Relaxed structures from a DFT study of these cases:
- C on O's site with added H near the interface of amorphous HfO2 on amorphous In2O3
- C on O's site near the interface of amorphous HfO2 on amorphous In2O3

They can include metastable forms and reference structures, such as a clean host or a free molecule. Learned potentials proposed many of the starting structures, and made any amorphous part.

A periodic cell (CHHf40In52O157, charge +4, net moment 1 μB), relaxed in r2SCAN:
251
Lattice="11 0 0 0 11 0 0 0 26.2338" pbc="T T T"
O 7.813 3.736 0.023
O 10.913 9.512 0.01
O 9.59 7.136 0.238
Hf 7.754 8.116 0.211
Hf 5.846 5.342 0.334
In 1.929 5.635 0.446
O 5.865 9.396 0.361
O 0.046 4.585 0.481
O 4.084 6.277 0.47
In 9.852 0.248 0.625
O 1.104 0.852 0.59
O 7.765 0.919 0.755
O 2.784 3.65 1.014
O 2.764 9.687 1.106
In 4.169 8.194 1.177
In 5.784 0.291 1.436
In 0.828 2.903 1.438
O 3.854 1.25 1.627
O 6.801 6.957 1.602
O 8.74 9.359 1.642
In 10.844 8.283 1.818
O 9.976 1.982 1.927
O 1.667 7.197 1.986
In 7.989 2.831 2.062
O 5.701 4.504 2.145
In 2.191 0.155 2.453
O 6.192 1.949 2.698
In 4.28 3.03 2.718
O 1.108 4.724 2.982
O 0.302 10.154 3.088
O 8.329 4.615 3.236
O 4.39 7.401 3.219
O 1.464 1.936 3.35
In 7.61 9.191 3.314
In 6.515 5.945 3.437
O 5.74 10.179 3.389
In 10.252 5.332 3.617
In 2.49 6.341 3.684
O 10.142 7.45 3.69
In 10.404 1.384 3.938
O 8.382 1.899 4.127
O 3.587 4.455 4.225
O 7.189 7.599 4.486
O 2.858 10.472 4.494
In 6.513 0.921 4.597
O 4.486 1.97 4.685
In 1.657 3.567 4.74
In 4.376 8.914 4.685
O 10.526 3.391 4.872
In 0.945 9.484 4.973
O 8.067 10.324 5.01
O 2.379 7.925 5.203
In 8.376 3.656 5.373
O 6.468 5.052 5.396
In 9.014 7.591 5.549
O 1.375 5.54 5.637
O 10.921 0.457 5.743
O 9.314 5.566 5.722
In 4.919 3.688 5.846
In 3.398 0.843 6.063
O 6.814 2.489 6.183
O 10.536 8.828 6.445
O 1.967 2.453 6.547
O 4.753 7.958 6.532
O 5.377 10.826 6.465
In 9.216 10.531 6.677
In 2.791 6.598 6.895
In 6.119 6.357 7.048
In 10.811 5.054 7.056
O 7.732 7.933 7.193
O 4.297 5.146 7.269
In 0.245 1.774 7.503
O 4.351 2.231 7.545
O 9.67 3.199 7.5
C 2.379 10.391 7.721
In 6.242 1.375 7.792
In 6.013 9.28 7.843
O 1.606 4.919 8.195
O 7.704 10.874 8.161
O 10.47 0.044 8.403
O 10.368 6.72 8.376
In 2.978 3.424 8.537
O 7.37 5.14 8.562
In 0.285 8.911 8.58
O 2.034 7.597 8.655
O 3.013 10.611 8.696
O 5.953 7.465 8.96
In 8.335 7.106 9.075
O 1.363 2.134 9.412
In 8.61 3.529 9.354
H 2.678 7.689 9.445
O 6.561 2.398 9.584
O 9.476 8.89 9.667
In 0.82 5.909 9.83
O 5.585 10.072 9.86
In 8.954 10.928 9.951
O 10.267 4.518 10.057
In 5.938 4.592 10.051
O 3.97 4.164 10.172
O 9.312 1.891 10.627
O 1.042 9.736 10.565
In 1.905 0.534 10.689
In 5.488 0.924 10.802
O 3.292 7.457 10.91
In 5.405 8.095 10.887
In 0.213 3.02 11.121
O 7.798 7.384 11.092
O 7.633 4.262 11.339
O 3.611 1.327 11.437
O 5.563 6.045 11.544
O 0.326 7.087 11.457
O 1.571 4.739 11.557
In 9.577 8.255 11.791
In 3.574 5.447 11.905
In 1.842 8.45 12.049
O 8.832 10.25 11.997
O 6.75 1.005 12.358
O 1.034 1.518 12.467
In 8.158 2.591 12.456
In 7.418 5.987 12.655
O 10.153 3.651 12.901
O 5.701 8.751 12.876
In 0.022 5.527 12.976
O 4.465 3.853 13.14
In 2.997 2.426 13.197
O 0.075 8.953 13.31
O 9.297 6.787 13.377
O 3.109 9.278 13.425
In 7.077 10.19 13.388
In 10.164 10.798 13.579
O 3.457 6.416 13.827
O 9.208 1.575 14.009
O 7.203 3.408 14.227
O 1.573 3.857 14.165
O 6.33 6.041 14.442
O 3.651 1.088 14.636
Hf 0.044 2.642 14.615
Hf 4.447 8.138 14.557
O 8.781 9.424 14.644
O 0.586 6.314 14.833
In 2.223 10.516 14.815
Hf 5.435 4.2 14.875
O 0.471 0.587 15.045
O 6.888 0.369 15.167
Hf 10.391 7.977 15.189
Hf 2.39 5.542 15.452
O 6.238 8.504 15.466
Hf 7.946 2.173 15.703
O 9.667 3.607 15.693
O 1.192 8.839 15.653
O 3.575 3.915 15.857
O 3.849 9.752 16.017
Hf 4.914 0.63 16.236
O 9.024 6.494 16.158
O 3.42 7.179 16.229
O 5.9 2.576 16.313
Hf 7.026 6.88 16.381
Hf 8.052 10.038 16.544
O 9.19 0.774 16.597
O 0.928 2.463 16.562
O 5.731 5.303 16.697
O 9.911 9.08 16.911
Hf 9.329 4.782 17.305
O 1.776 5.09 17.336
Hf 2.338 8.555 17.309
Hf 0.113 0.868 17.47
O 8.049 3.218 17.53
O 6.272 10.793 17.512
O 3.623 1.166 17.626
Hf 2.572 3.174 17.65
O 7.479 8.385 17.649
O 1.417 10.392 17.878
O 0.76 7.482 18.047
Hf 6.263 3.99 18.071
O 7.626 5.643 18.258
O 4.396 3.462 18.538
O 10.61 4.51 18.746
O 8.549 10.28 18.815
O 1.486 1.713 18.948
Hf 10.146 8.643 18.938
O 10.055 1.62 19.046
O 3.185 9.078 19.13
Hf 6.579 9.69 19.15
Hf 1.24 5.855 19.319
Hf 2.925 0.173 19.395
O 5.811 7.889 19.419
O 2.127 3.926 19.614
O 3.169 6.289 19.554
O 9.027 7.312 19.848
O 4.96 10.737 19.926
Hf 0.222 2.989 20.146
O 6.127 4.491 20.101
Hf 7.143 6.445 20.213
O 10.574 10.026 20.311
Hf 8.948 0.607 20.444
Hf 4.097 3.699 20.525
O 0.464 7.535 20.528
Hf 4.024 7.706 20.492
O 7.218 1.832 20.588
O 3.68 1.73 20.774
O 7.216 10.281 21.063
O 0.292 4.969 21.151
O 8.452 5.173 21.249
O 1.975 10.783 21.224
O 9.586 2.52 21.358
Hf 5.638 0.814 21.532
O 5.47 6.669 21.481
Hf 7.471 3.528 21.837
Hf 9.908 6.573 21.825
Hf 0.889 9.145 21.758
O 1.102 2.514 21.985
O 3.201 4.735 21.977
O 7.817 7.609 21.998
O 2.788 8.128 22.019
O 5.384 2.88 22.147
O 9.326 0.169 22.397
O 10.038 8.559 22.624
O 4.288 10.959 22.747
Hf 2.495 1.111 22.829
Hf 8.078 9.584 22.904
Hf 1.333 4.484 22.995
O 0.736 6.534 23.113
O 6.474 4.827 23.176
Hf 10.245 1.834 23.303
Hf 6.441 6.851 23.345
O 8.219 2.829 23.539
O 6.814 0.366 23.551
Hf 4.462 4.416 23.613
O 6.187 8.881 23.643
O 0.835 0.64 23.833
O 3.026 2.844 23.822
O 1.195 9.084 23.828
O 9.334 6.286 23.878
O 4.53 6.473 23.885
O 10.79 3.702 24.022
Hf 2.639 7.341 23.972
O 2.509 5.241 24.507
Hf 5.055 10.335 24.533
Hf 10.511 7.896 24.664
O 8.636 9.027 24.8
O 3.175 0.455 24.865
O 9.377 1.19 25.048
O 3.562 8.907 24.977
Hf 7.438 1.803 25.103
O 6.927 6.589 25.343
In 9.473 4.807 25.379
O 5.083 3.821 25.464
Hf 1.794 10.15 25.546
O 5.526 1.081 25.641
O 1.309 7.357 25.584
In 3.615 2.243 25.884

A periodic cell (CHHf40In52O157, charge +2, net moment 1 μB), relaxed in r2SCAN:
251
Lattice="11 0 0 0 11 0 0 0 26.2338" pbc="T T T"
O 7.812 3.712 0.017
O 9.588 7.114 0.229
Hf 7.744 8.099 0.212
Hf 5.842 5.329 0.341
O 5.85 9.374 0.344
O 0.059 4.575 0.454
In 1.937 5.626 0.456
O 4.088 6.276 0.451
In 9.859 0.235 0.637
O 1.102 0.844 0.575
O 7.762 0.899 0.753
O 2.782 3.642 1.006
O 2.764 9.69 1.077
In 4.139 8.177 1.21
In 5.782 0.274 1.444
In 0.823 2.906 1.454
O 3.852 1.241 1.615
O 6.8 6.924 1.579
O 8.737 9.347 1.609
In 10.857 8.265 1.803
O 9.97 1.978 1.915
O 1.712 7.204 1.983
In 7.985 2.835 2.078
O 5.688 4.502 2.148
In 2.189 0.151 2.447
O 6.185 1.945 2.685
In 4.273 3.017 2.726
O 1.095 4.728 2.962
O 0.286 10.152 3.035
O 8.321 4.637 3.226
O 4.41 7.389 3.23
O 1.458 1.939 3.341
In 7.652 9.226 3.32
In 6.491 5.966 3.443
O 5.759 10.178 3.377
In 10.254 5.349 3.646
In 2.486 6.334 3.712
O 10.161 7.473 3.687
In 10.391 1.382 3.943
O 8.371 1.916 4.102
O 3.566 4.455 4.21
O 7.204 7.624 4.458
O 2.854 10.464 4.451
In 6.516 0.928 4.617
O 4.484 1.979 4.675
In 4.382 8.926 4.693
O 10.507 3.385 4.842
In 1.637 3.575 4.751
In 0.922 9.457 4.916
O 8.14 10.367 4.974
O 2.384 7.933 5.184
In 8.37 3.678 5.361
O 6.441 5.104 5.401
O 1.32 5.556 5.615
In 8.988 7.592 5.576
O 10.962 0.447 5.732
O 9.314 5.57 5.707
In 4.903 3.726 5.842
In 3.42 0.854 6.066
O 6.826 2.533 6.159
O 10.525 8.821 6.423
O 1.973 2.49 6.548
O 5.495 10.884 6.453
O 4.752 8.06 6.574
In 9.243 10.544 6.682
In 2.693 6.656 6.951
In 10.788 5.069 7.09
In 6.05 6.392 7.074
O 4.238 5.219 7.233
O 7.692 7.95 7.201
In 0.277 1.771 7.519
O 4.41 2.343 7.502
O 9.696 3.197 7.51
H 2.236 9.598 7.738
In 6.282 1.443 7.795
C 2.791 10.569 7.754
In 6.033 9.315 7.893
O 1.592 4.898 8.188
O 7.746 10.926 8.17
O 10.234 6.672 8.398
O 10.56 10.987 8.401
In 2.991 3.438 8.524
O 7.346 5.108 8.571
O 1.857 7.617 8.591
In 0.16 8.78 8.597
O 3.165 10.946 8.864
O 5.965 7.446 9.01
In 8.246 7.092 9.112
O 1.365 2.168 9.435
In 8.689 3.594 9.373
O 6.545 2.376 9.642
O 9.38 8.896 9.676
In 0.943 5.988 9.816
O 5.636 9.997 9.944
In 8.987 10.96 9.939
In 5.956 4.526 10.082
O 10.354 4.571 10.094
O 3.975 4.133 10.191
In 1.879 0.517 10.639
O 9.348 1.917 10.627
O 0.959 9.741 10.596
In 5.441 0.891 10.788
In 5.405 8.026 10.97
In 0.25 3.046 11.142
O 3.36 7.338 11.199
O 7.792 7.394 11.164
O 7.713 4.263 11.33
O 0.312 7.107 11.442
O 3.575 1.202 11.531
O 1.615 4.76 11.605
O 5.632 5.955 11.618
In 9.587 8.282 11.79
In 3.631 5.369 11.984
In 1.851 8.469 11.997
O 8.854 10.281 11.997
O 6.729 0.996 12.344
In 8.144 2.568 12.434
O 0.976 1.49 12.505
In 7.512 5.95 12.68
O 10.166 3.67 12.926
In 0.045 5.546 12.943
O 5.728 8.71 12.998
O 4.488 3.715 13.129
In 2.972 2.354 13.221
O 0.095 8.982 13.324
O 9.362 6.824 13.416
In 7.095 10.208 13.359
O 3.08 9.096 13.539
In 10.21 10.841 13.527
O 9.188 1.58 14.005
O 3.89 6.116 14.107
O 7.148 3.413 14.191
O 1.591 3.821 14.207
O 6.612 6.009 14.549
Hf 0.035 2.64 14.618
O 8.764 9.428 14.643
O 3.612 1.029 14.669
O 0.706 6.374 14.748
Hf 4.49 8.095 14.664
Hf 5.389 4.301 14.838
In 2.213 10.452 14.835
O 0.467 0.574 15.072
O 6.854 0.374 15.17
Hf 10.41 7.992 15.164
Hf 2.406 5.507 15.507
Hf 7.9 2.208 15.668
O 9.649 3.626 15.68
O 6.224 8.472 15.663
O 1.179 8.824 15.688
O 3.568 3.865 15.91
O 3.851 9.741 16.068
Hf 4.897 0.621 16.239
O 9.148 6.518 16.237
O 5.873 2.607 16.302
O 3.337 7.186 16.288
Hf 7.1 6.854 16.439
Hf 8.055 10.072 16.527
O 9.143 0.82 16.586
O 0.875 2.45 16.597
O 5.677 5.369 16.721
O 9.985 9.265 16.878
Hf 9.352 4.755 17.315
Hf 0.078 0.813 17.446
O 1.73 5.063 17.355
Hf 2.274 8.537 17.358
O 8.019 3.231 17.511
O 6.242 10.729 17.506
O 3.642 1.175 17.658
Hf 2.549 3.138 17.663
O 7.731 8.375 17.723
O 1.484 10.425 17.843
Hf 6.221 4.001 18.03
O 0.667 7.479 18.076
O 7.628 5.63 18.248
O 4.375 3.462 18.554
O 10.595 4.473 18.782
Hf 9.974 8.617 18.847
O 8.504 10.353 18.812
O 10.052 1.592 19.049
O 1.474 1.686 18.96
Hf 6.574 9.668 19.148
O 3.145 9.068 19.168
Hf 1.205 5.838 19.347
O 5.815 7.844 19.338
Hf 2.913 0.159 19.39
O 3.133 6.297 19.529
O 2.117 3.906 19.633
O 9.022 7.234 19.885
O 4.955 10.694 19.937
O 6.121 4.464 20.092
Hf 0.222 2.951 20.152
Hf 7.132 6.406 20.216
O 10.534 9.94 20.239
Hf 8.94 0.598 20.444
Hf 4.093 3.662 20.534
Hf 4.018 7.692 20.47
O 7.209 1.797 20.599
O 0.467 7.45 20.574
O 3.672 1.697 20.784
O 7.208 10.243 21.065
O 0.282 4.92 21.177
O 1.932 10.767 21.219
O 8.438 5.132 21.256
O 9.578 2.491 21.364
Hf 5.634 0.773 21.547
O 5.468 6.677 21.462
Hf 0.862 9.102 21.714
Hf 7.458 3.494 21.841
Hf 9.902 6.529 21.827
O 1.093 2.476 21.996
O 3.199 4.717 21.973
O 7.806 7.581 22.002
O 2.781 8.098 22
O 5.377 2.845 22.155
O 9.346 0.125 22.386
O 10.03 8.523 22.611
O 4.273 10.919 22.744
Hf 2.486 1.075 22.829
Hf 8.077 9.553 22.898
Hf 1.331 4.445 23.009
O 0.725 6.49 23.14
O 6.454 4.81 23.156
Hf 10.238 1.803 23.31
Hf 6.433 6.833 23.347
O 6.805 0.344 23.536
O 8.21 2.802 23.541
Hf 4.45 4.396 23.619
O 6.18 8.86 23.639
O 3.009 2.824 23.815
O 1.182 9.06 23.799
O 0.832 0.619 23.854
O 9.321 6.259 23.878
O 4.519 6.457 23.864
O 10.779 3.669 24.025
Hf 2.628 7.322 23.958
O 2.515 5.22 24.509
Hf 5.048 10.305 24.543
Hf 10.509 7.87 24.656
O 8.628 8.993 24.787
O 3.176 0.441 24.857
O 3.546 8.895 24.946
O 9.365 1.15 25.042
Hf 7.432 1.783 25.116
O 6.926 6.563 25.331
In 9.468 4.794 25.386
O 5.081 3.8 25.461
Hf 1.78 10.137 25.525
O 5.524 1.058 25.635
O 1.312 7.348 25.583
In 3.605 2.223 25.889
O 10.908 9.494 26.221

A periodic cell (CHHf40In52O157, charge +1), relaxed in r2SCAN:
251
Lattice="11 0 0 0 11 0 0 0 26.2338" pbc="T T T"
O 10.926 9.515 0.002
Hf 7.728 8.199 0.148
O 9.546 7.158 0.223
O 5.902 9.509 0.221
Hf 5.576 5.501 0.303
O 0.027 4.628 0.449
In 9.886 0.265 0.613
O 1.129 0.847 0.59
In 1.848 5.748 0.579
O 3.926 6.516 0.572
O 7.766 0.933 0.757
O 2.757 3.72 1.011
O 2.86 9.671 1.136
In 5.771 0.386 1.37
In 0.812 2.949 1.442
In 4.43 8.344 1.486
O 3.825 1.304 1.587
O 8.72 9.381 1.587
O 6.561 7.29 1.691
In 10.716 8.319 1.849
O 9.967 2.016 1.875
In 7.976 2.867 2.033
O 5.597 4.644 2.093
O 1.484 7.242 2.146
In 2.199 0.166 2.456
O 6.129 2.052 2.665
In 4.206 3.091 2.708
O 1.041 4.737 2.957
O 0.236 10.195 3.048
O 5.669 10.114 3.121
O 8.234 4.673 3.197
In 7.533 9.108 3.23
O 1.423 1.954 3.323
O 4.307 7.469 3.45
In 6.411 5.992 3.468
In 10.19 5.346 3.632
O 9.868 7.444 3.643
In 2.404 6.423 3.82
In 10.359 1.387 3.893
O 8.332 1.918 4.043
O 3.51 4.532 4.193
In 6.428 0.91 4.5
O 2.77 10.505 4.493
O 4.307 2.018 4.64
O 7.014 7.65 4.551
In 1.6 3.584 4.733
O 10.454 3.39 4.797
O 8.089 10.356 4.797
In 4.391 9.043 4.905
In 0.878 9.522 4.931
O 2.295 8.014 5.34
In 8.301 3.631 5.351
O 6.404 5.072 5.423
O 1.265 5.573 5.622
In 8.833 7.52 5.578
O 10.89 0.45 5.71
O 9.258 5.516 5.72
In 4.835 3.724 5.792
O 5.376 10.747 6.005
O 6.747 2.434 6.097
In 3.321 0.841 6.162
O 10.36 8.811 6.302
In 9.114 10.574 6.541
O 1.851 2.519 6.559
O 4.687 8.001 6.743
In 2.636 6.722 7.045
In 10.744 4.969 7.088
O 4.142 5.211 7.22
In 5.977 6.313 7.165
O 7.623 7.835 7.281
O 4.353 2.431 7.438
O 9.613 3.087 7.43
In 0.209 1.672 7.545
In 6.089 1.315 7.693
H 3.09 9.64 7.947
O 7.603 10.834 7.97
In 6.009 9.217 8.05
C 3.272 10.702 8.13
O 1.571 5.021 8.193
O 10.154 6.609 8.343
In 10.933 8.691 8.381
O 10.4 10.867 8.351
In 2.923 3.494 8.481
O 7.269 5.015 8.586
O 4.652 10.821 8.64
O 1.722 7.757 8.654
O 5.916 7.374 9.149
In 8.199 6.957 9.186
In 8.613 3.39 9.32
O 1.336 2.159 9.369
O 6.559 2.229 9.537
In 0.795 6.006 9.834
O 9.385 8.761 9.752
In 2.138 0.236 9.913
O 10.335 4.417 9.878
In 8.652 10.735 9.952
In 5.928 4.363 10.137
O 3.93 4.079 10.187
O 6.553 9.851 10.276
O 9.325 1.709 10.562
In 5.545 0.64 10.709
In 0.271 3.003 11.073
O 7.725 4.091 11.245
In 5.625 7.87 11.186
O 0.957 10.216 11.244
O 3.608 0.948 11.255
O 7.831 7.172 11.25
O 3.462 7.393 11.312
O 1.575 4.779 11.531
O 0.353 7.154 11.479
O 5.662 5.768 11.723
In 9.556 8.181 11.924
In 3.592 5.351 11.984
In 1.878 8.506 12.07
O 8.927 10.212 12.067
O 6.683 0.968 12.377
In 8.2 2.428 12.387
O 1.052 1.761 12.649
O 10.129 3.654 12.81
In 7.625 5.645 12.768
In 3.148 2.07 12.943
In 10.704 10.997 12.947
O 4.381 3.653 13.122
In 0.135 5.484 13.056
O 5.789 8.717 13.126
O 9.394 6.652 13.439
O 0.02 8.956 13.422
In 7.232 10.2 13.407
O 3.08 9.053 13.649
O 9.279 1.479 13.921
O 7.172 3.5 14.079
O 3.931 6.054 14.155
O 1.431 4.058 14.277
O 3.714 0.98 14.59
Hf 0.093 2.607 14.555
O 6.634 6.04 14.561
Hf 4.507 8.05 14.728
Hf 5.335 4.328 14.815
O 0.77 6.542 14.757
O 8.602 9.147 14.826
O 0.509 0.533 14.923
In 2.257 10.458 14.92
O 6.906 0.394 15.171
Hf 10.441 8.087 15.215
Hf 2.366 5.526 15.532
Hf 7.948 2.251 15.571
O 9.663 3.629 15.609
O 1.201 8.876 15.797
O 3.545 3.87 15.917
O 6.099 8.422 15.869
Hf 4.931 0.634 16.225
O 5.896 2.647 16.217
O 3.862 9.775 16.155
O 9.243 6.533 16.291
O 3.326 7.194 16.326
Hf 7.162 6.871 16.417
Hf 8.1 10.137 16.549
O 9.156 0.901 16.562
O 0.897 2.372 16.552
O 5.693 5.388 16.698
O 10.087 9.509 16.962
Hf 9.401 4.74 17.273
Hf 0.067 0.75 17.43
O 8.023 3.253 17.438
O 1.68 5.056 17.369
Hf 2.309 8.544 17.423
O 6.264 10.753 17.498
O 3.666 1.215 17.632
Hf 2.544 3.132 17.641
O 7.853 8.399 17.758
O 1.561 10.449 17.889
Hf 6.233 4.019 17.989
O 0.658 7.517 18.138
O 7.651 5.637 18.227
O 4.378 3.496 18.535
O 10.587 4.462 18.804
Hf 9.942 8.64 18.834
O 8.475 10.413 18.836
O 10.085 1.57 19.044
O 1.49 1.701 18.955
Hf 6.57 9.695 19.144
O 3.179 9.067 19.251
Hf 2.93 0.183 19.385
Hf 1.192 5.846 19.372
O 5.841 7.857 19.384
O 3.139 6.294 19.546
O 2.121 3.919 19.64
O 9.081 7.191 19.895
O 4.976 10.767 19.899
Hf 0.242 2.951 20.143
O 6.138 4.484 20.068
Hf 7.162 6.412 20.191
O 10.521 9.919 20.25
Hf 8.938 0.628 20.441
Hf 4.087 3.702 20.511
Hf 4.038 7.661 20.519
O 7.213 1.822 20.594
O 0.526 7.436 20.659
O 3.674 1.738 20.78
O 7.187 10.266 21.067
O 0.291 4.936 21.199
O 1.941 10.781 21.22
O 9.587 2.514 21.343
O 8.425 5.16 21.301
Hf 5.625 0.809 21.53
O 5.507 6.645 21.519
Hf 0.878 9.116 21.731
Hf 7.459 3.507 21.834
Hf 9.909 6.552 21.84
O 1.097 2.496 22.009
O 3.205 4.752 21.985
O 7.82 7.63 21.971
O 5.379 2.883 22.144
O 2.81 8.062 22.055
O 9.347 0.145 22.375
O 10.043 8.547 22.631
O 4.276 10.943 22.726
Hf 2.481 1.081 22.835
Hf 8.069 9.578 22.875
Hf 1.329 4.471 23.038
O 6.488 4.779 23.23
O 0.647 6.477 23.247
Hf 10.252 1.814 23.289
Hf 6.546 6.798 23.369
O 6.808 0.335 23.52
O 8.228 2.782 23.507
Hf 4.461 4.414 23.608
O 6.216 8.829 23.669
O 0.829 0.625 23.833
O 3.008 2.844 23.825
O 1.2 9.06 23.816
O 9.187 6.316 23.879
O 10.765 3.687 24.029
O 4.612 6.443 23.996
Hf 2.675 7.332 24.016
O 2.524 5.255 24.522
Hf 5.074 10.328 24.526
Hf 10.517 7.902 24.666
O 8.651 9.065 24.787
O 3.171 0.439 24.872
O 3.578 8.93 24.904
O 9.384 1.142 25.023
Hf 7.465 1.804 25.102
In 9.44 4.822 25.36
O 6.915 6.575 25.44
O 4.992 3.901 25.512
O 5.517 1.162 25.577
O 1.334 7.428 25.626
Hf 1.847 10.075 25.582
In 3.555 2.259 25.878
O 7.881 3.639 26.2

A periodic cell (CHHf40In52O157, charge +3), relaxed in r2SCAN:
251
Lattice="11 0 0 0 11 0 0 0 26.2338" pbc="T T T"
O 7.805 3.722 0.016
O 10.903 9.501 0
O 9.579 7.125 0.231
Hf 7.74 8.105 0.216
Hf 5.837 5.336 0.338
O 5.844 9.38 0.351
O 0.035 4.582 0.478
In 1.925 5.625 0.455
O 4.079 6.276 0.454
In 9.839 0.235 0.634
O 1.088 0.845 0.577
O 7.749 0.913 0.756
O 2.77 3.644 1.003
O 2.756 9.69 1.084
In 4.137 8.179 1.204
In 5.768 0.275 1.438
In 0.815 2.895 1.433
O 3.841 1.246 1.616
O 6.787 6.934 1.59
O 8.722 9.358 1.626
In 10.852 8.276 1.813
O 9.958 1.978 1.918
O 1.697 7.203 1.982
In 7.965 2.823 2.07
O 5.683 4.49 2.14
In 2.178 0.148 2.448
O 6.17 1.933 2.705
In 4.267 3.009 2.735
O 1.098 4.725 2.97
O 0.282 10.148 3.064
O 8.304 4.613 3.218
O 4.387 7.382 3.23
O 1.446 1.936 3.331
In 7.611 9.206 3.318
In 6.483 5.944 3.442
O 5.728 10.166 3.376
In 10.229 5.319 3.59
O 10.13 7.432 3.65
In 2.47 6.338 3.707
In 10.383 1.39 3.937
O 8.36 1.909 4.122
O 3.582 4.441 4.217
O 2.848 10.457 4.443
O 7.188 7.599 4.467
In 6.485 0.914 4.614
O 4.449 1.938 4.711
In 1.653 3.558 4.732
In 4.36 8.913 4.691
O 10.516 3.394 4.861
In 0.936 9.502 4.966
O 8.057 10.347 5.001
O 2.366 7.934 5.214
In 8.357 3.662 5.374
O 6.448 5.043 5.395
In 9.008 7.594 5.533
O 1.395 5.543 5.621
O 10.92 0.47 5.731
O 9.308 5.569 5.684
In 4.898 3.665 5.857
In 3.359 0.788 6.115
O 6.805 2.486 6.187
O 10.503 8.842 6.401
O 1.967 2.488 6.548
O 4.744 7.942 6.527
O 5.388 10.815 6.465
In 9.209 10.542 6.676
In 2.795 6.607 6.91
In 10.812 5.069 7.02
In 6.114 6.347 7.06
O 7.715 7.923 7.18
O 4.29 5.135 7.275
In 0.245 1.817 7.491
O 9.662 3.236 7.497
O 4.35 2.226 7.563
In 6.24 1.373 7.801
In 6.001 9.276 7.849
C 2.339 10.414 7.781
O 1.582 4.898 8.184
O 7.688 10.858 8.169
O 10.376 6.706 8.335
O 10.425 0.133 8.387
In 2.985 3.441 8.538
In 0.402 9.024 8.542
O 7.38 5.155 8.566
O 2.08 7.53 8.72
O 2.99 10.691 8.762
In 8.38 7.13 9.046
O 5.935 7.468 8.963
O 1.363 2.167 9.43
In 8.626 3.551 9.36
H 2.742 7.628 9.495
O 6.572 2.413 9.59
O 9.553 8.908 9.626
In 0.811 5.928 9.805
O 5.588 10.074 9.885
In 8.964 10.94 9.94
In 5.951 4.61 10.053
O 10.253 4.557 10.118
O 3.981 4.19 10.175
O 9.32 1.91 10.644
O 1.009 9.788 10.639
In 1.934 0.557 10.676
In 5.498 0.939 10.8
In 5.434 8.109 10.898
O 3.331 7.476 10.963
In 0.224 3.034 11.127
O 7.827 7.413 11.066
O 7.639 4.279 11.352
O 3.627 1.343 11.461
O 0.358 7.1 11.457
O 1.587 4.752 11.561
O 5.587 6.058 11.558
In 9.619 8.276 11.75
In 3.589 5.46 11.909
In 1.859 8.48 12.047
O 8.846 10.256 11.984
O 6.758 1.016 12.363
O 1.036 1.535 12.498
In 8.168 2.603 12.455
In 7.447 6.018 12.642
O 10.163 3.664 12.92
O 5.731 8.746 12.903
In 0.033 5.542 12.957
O 4.479 3.855 13.142
In 3.005 2.434 13.206
O 0.089 8.963 13.319
O 9.319 6.817 13.365
In 7.1 10.204 13.377
O 3.126 9.267 13.452
In 10.188 10.813 13.551
O 3.522 6.391 13.863
O 9.214 1.575 14.009
O 7.205 3.402 14.233
O 1.588 3.863 14.18
O 6.386 6.039 14.454
O 3.651 1.091 14.649
Hf 0.057 2.644 14.606
Hf 4.466 8.14 14.572
O 8.788 9.438 14.639
O 0.607 6.327 14.817
In 2.228 10.517 14.823
Hf 5.448 4.215 14.868
O 0.471 0.584 15.058
O 6.887 0.369 15.171
Hf 10.399 7.984 15.173
Hf 2.4 5.542 15.453
O 6.247 8.503 15.504
Hf 7.95 2.17 15.702
O 9.676 3.599 15.698
O 1.199 8.84 15.658
O 3.586 3.916 15.867
O 3.854 9.757 16.032
Hf 4.918 0.631 16.238
O 9.045 6.491 16.16
O 3.42 7.183 16.245
O 5.904 2.58 16.318
Hf 7.044 6.873 16.39
Hf 8.055 10.034 16.538
O 9.187 0.771 16.602
O 0.934 2.463 16.564
O 5.73 5.312 16.701
O 9.921 9.091 16.903
Hf 9.338 4.776 17.302
O 1.775 5.09 17.337
Hf 2.336 8.553 17.312
Hf 0.115 0.864 17.461
O 8.052 3.218 17.531
O 6.273 10.783 17.514
O 3.631 1.167 17.634
Hf 2.576 3.174 17.646
O 7.518 8.378 17.664
O 1.427 10.397 17.874
Hf 6.263 3.989 18.064
O 0.754 7.481 18.051
O 7.631 5.639 18.257
O 4.399 3.461 18.541
O 10.613 4.503 18.747
O 8.549 10.283 18.816
O 1.487 1.71 18.949
Hf 10.128 8.636 18.927
O 10.058 1.614 19.045
O 3.179 9.076 19.135
Hf 6.582 9.682 19.148
Hf 1.239 5.851 19.319
Hf 2.925 0.17 19.393
O 5.809 7.88 19.406
O 2.13 3.922 19.614
O 3.166 6.291 19.551
O 9.026 7.3 19.854
O 4.96 10.725 19.93
Hf 0.224 2.981 20.144
O 6.13 4.483 20.1
Hf 7.14 6.437 20.213
O 10.572 10.013 20.302
Hf 8.95 0.602 20.441
Hf 4.099 3.688 20.526
O 0.46 7.523 20.529
Hf 4.023 7.706 20.49
O 7.218 1.822 20.588
O 3.677 1.721 20.775
O 7.217 10.271 21.061
O 0.292 4.959 21.151
O 8.452 5.163 21.245
O 1.968 10.776 21.222
O 9.586 2.512 21.358
Hf 5.64 0.801 21.538
O 5.467 6.666 21.474
Hf 7.469 3.519 21.835
Hf 9.906 6.563 21.823
Hf 0.884 9.136 21.752
O 1.1 2.506 21.983
O 3.199 4.727 21.971
O 7.811 7.599 21.996
O 2.782 8.121 22.015
O 5.384 2.869 22.147
O 9.326 0.158 22.395
O 10.031 8.549 22.619
O 4.282 10.949 22.745
Hf 2.493 1.103 22.825
Hf 8.073 9.576 22.903
Hf 1.33 4.472 22.995
O 0.732 6.522 23.109
O 6.468 4.822 23.165
Hf 10.238 1.825 23.306
Hf 6.435 6.846 23.345
O 6.806 0.359 23.542
O 8.214 2.818 23.537
Hf 4.457 4.41 23.612
O 6.176 8.875 23.632
O 0.83 0.632 23.831
O 3.019 2.839 23.815
O 1.181 9.074 23.824
O 9.329 6.274 23.872
O 4.522 6.467 23.875
O 10.785 3.692 24.021
Hf 2.629 7.332 23.971
O 2.506 5.232 24.503
Hf 5.044 10.32 24.537
Hf 10.501 7.886 24.664
O 8.62 9.011 24.795
O 3.169 0.454 24.858
O 9.366 1.173 25.047
O 3.546 8.906 24.958
Hf 7.429 1.797 25.108
O 6.922 6.575 25.335
In 9.462 4.803 25.381
O 5.08 3.811 25.456
Hf 1.78 10.154 25.535
O 5.519 1.069 25.636
O 1.297 7.339 25.581
In 3.611 2.239 25.884
